Calculated properties

[DFT (PBEsol)] Al3Sc (scandium trialuminide) (space group Pm-3m), random distribution of interstitial boron, N_defects/N_sites = 5.8/100: typical distance from B to the nearest B = 3.72 Å, typical distance from B to the nearest Sc = 2.22 Å, typical distance from B to the nearest Al = 2.08 Å, typical distance from Sc to the nearest Sc = 3.98 Å, typical distance from Sc to the nearest Al = 2.85 Å, typical distance from Al to the nearest Al = 2.86 Å